Simulation summary

| crystal | space group | case | theory | formation energy [eV] |
|---|---|---|---|---|
| Lu2PtN2 | I4/mmm, tetragonal | v_{N}^× defect, μ_N at the N-rich limit | DFT-r2SCAN | 2.24 |
| CaPbTi2O6 | Amm2 | neutral O vacancy, O-rich | r2SCAN+U | 5.17 |
| Cd2ZnSe3 | Imm2, orthorhombic | v_{Cd}^× defect, μ_Cd at the Cd-rich limit | r2SCAN+rVV10 | 3.60 |
| ordered Cd0.25Zn0.75Te | I-42m, tetragonal | v_{Te}^× defect, μ_Te at the Te-rich limit | r2SCAN+rVV10 | 3.10 |
| hexagonal InGaO3 | P63/mmc, hexagonal | v_{O}^× defect, μ_O at the O-rich limit | DFT-r2SCAN | 4.66 |
| Ba3Ru2IrO9 | R-3m, rhombohedral | v_{O}^× defect, μ_O at the O-rich limit | DFT-r2SCAN | 3.12 |
| In3SeS3 | I-43m | neutral In vacancy, In-rich | DFT-r2SCAN | -0.03 |
| KRu2Sb2 | I4/mmm, tetragonal | v_{Ru}^× defect, μ_Ru at the Ru-rich limit | r2SCAN+rVV10 | 0.19 |
| Y2FeCrO6 | P21/c, monoclinic | v_{Cr}^× defect, μ_Cr at the Cr-rich limit | DFT-r2SCAN | 6.85 |
| Bi4As2Se3 | P-3m1 | neutral Se vacancy, Se-rich | r2SCAN+rVV10 | 1.74 |
| ZnNiP2O7 | P21/c, monoclinic | v_{O}^× defect, μ_O at the O-rich limit | r2SCAN+U | 4.38 |
| KAg2SbS4 | I-42m, tetragonal | v_{S}^× defect, μ_S at the S-rich limit | DFT-r2SCAN | 0.48 |
| AlTa2O6 | P42/mnm, tetragonal | v_{O}^× defect, μ_O at the O-rich limit | DFT-r2SCAN | 6.31 |
| CuHg2BS4 | I-4, tetragonal | v_{Hg}^× defect, μ_Hg at the Hg-rich limit | DFT-r2SCAN | 0.62 |
| CuGa3As2Se2 | P-4m2, tetragonal | v_{Se}^× defect, μ_Se at the Se-rich limit | r2SCANh | 3.41 |
| Sc4PtTe | P21/m, monoclinic | v_{Pt}^× defect, μ_Pt at the Pt-rich limit | DFT-r2SCAN | 3.63 |
| La2SnO5 | Pnma | neutral O vacancy, O-rich | DFT-r2SCAN | 4.02 |
| CrSb2S4Br | C2/m | neutral Cr vacancy, Cr-rich | DFT-r2SCAN | 4.30 |
| Mg3NiO4 | Pm-3m, cubic | v_{O}^× defect, μ_O at the O-rich limit | r2SCAN+U | 6.05 |
| CaSnO3 | R-3 | neutral O vacancy, O-rich | DFT-HSE06 | 4.57 |
| monoclinic silver orthovanadate | - | Va_{O}^× defect, μ_O at the O-rich limit | r2SCAN+rVV10 | 2.94 |
| ordered In0.25Ga1.75O3 | P-1, triclinic | v_{O}^× defect, μ_O at the O-rich limit | DFT-r2SCAN | 4.34 |
| InSb2Se3 | P-3m1, trigonal | v_{Se}^× defect, μ_Se at the Se-rich limit | r2SCAN+rVV10 | 1.58 |
| PbBi2NiO6 | P21/c | neutral O vacancy, O-rich | r2SCAN+rVV10 | 1.59 |
| Hg2Cd3SeS4 | Cm | neutral Cd vacancy, Cd-rich | r2SCAN+rVV10 | 3.28 |
| Hf3GeN | Cmcm, orthorhombic | v_{N}^× defect, μ_N at the N-rich limit | DFT-r2SCAN | 4.36 |
| Cu2NiMnO4 | P2/m | neutral Ni vacancy, Ni-rich | r2SCAN+U | 3.56 |
| La2ZrS5 | Pnma, orthorhombic | v_{La}^× defect, μ_La at the La-rich limit | DFT-r2SCAN | 8.09 |
| ordered Zr0.75Ti0.25C | R-3m, rhombohedral | v_{C}^× defect, μ_C at the C-rich limit | DFT-r2SCAN | 0.80 |
| Ti8ON3 | Cmmm | neutral N vacancy, N-rich | DFT-r2SCAN | 4.31 |
| Ti3Ge2 | P4/mbm, tetragonal | v_{Ti}^× defect, μ_Ti at the Ti-rich limit | DFT-r2SCAN | 2.91 |
| Hf4MoC3N2 | R-3m, rhombohedral | v_{N}^× defect, μ_N at the N-rich limit | DFT-r2SCAN | 3.43 |